Calculated properties

Compound; Space group; System; Functional; Remark; EA [eV]
monoclinic CsYP2O7 (cesium yttrium pyrophosphate); P2_1/c; (110) facet, O-terminated, with CsO and Cs beneath, from the bulk band edges; hybrid DFT (HSE06); -; 0.53
tetragonal strontium zirconium titanium oxide Sr2ZrTiO6(001) surface; I4/m; ZrTiO4-terminated, with Sr2O2 beneath, from the bulk band edges; DFT (r2SCAN); -; 2.87
ZnGeN2; P21/c; (210) surface, ending in N over GeN (out of ZnGeN2), Zn (out of ZnGe), Ge (out of ZnGe), ZnN (out of ZnGeN2) and N, from the bulk band edges; hybrid DFT (HSE06); -; 4.49
HgWO4; C2/c; (111) surface, ending in O over O and O, from the bulk band edges; hybrid DFT (HSE06); -; 4.51
tetragonal Cd4TeSe2S(102) surface; I-42m; Cd4TeSe2S-terminated, with Cd4TeSe2S beneath, from the bulk band edges; hybrid DFT (HSE06); -; 4.58
MgO2; Pa-3; (110) surface, ending in O over Mg2O2, from the bulk band edges; DFT (r2SCAN); -; 1.78
orthorhombic holmium tungsten boride HoWB4(010) surface; Pbam; B-terminated, with B and Ho beneath, from the bulk band edges; hybrid DFT (HSE06); 4f levels left out; 4.27
tetragonal strontium tin selenide Sr4SnSe5(130) surface; I4; Sr4SnSe5-terminated, with Sr4SnSe5 beneath, from the bulk band edges; r2SCAN+rVV10; -; 2.08